Calculated properties

r2SCAN run on CuAlZrS4 in Imma finished: r2SCAN gap without SOC = 0.21 eV
r2SCAN run on C5H9N2O4P in P21 finished: r2SCAN gap without SOC = 3.29 eV
r2SCAN run on C9H14O4S in P-1 finished: r2SCAN gap without SOC = 4.27 eV
r2SCAN run on KNbI3Cl3 in R3m finished: r2SCAN gap without SOC = 0.91 eV
r2SCAN run on C10H10Cd2N4O10 in P21/c finished: r2SCAN gap without SOC = 3.51 eV
r2SCAN run on PdSi64 in P-43m finished: r2SCAN gap without SOC = 0.73 eV
r2SCAN run on zinc-blende CdSe in F-43m finished: r2SCAN gap without SOC = 1.07 eV [experimental value: band gap = 1.7 eV (zincblende, 300 K)]
r2SCAN run on C6H8BaN6O8 in P-1 finished: r2SCAN gap without SOC = 5.03 eV